With DFT-PBEsol, we obtain for Ba2LaNbO6 [C2/m] (-1% biaxial strain in the (100) plane) an average electron effective mass of 0.79 m₀.
Calculations on VFeLa₂S₆ [No. 225] with DFT-PBEsol yield a net spin moment of 0.36 Bohr magnetons per atom.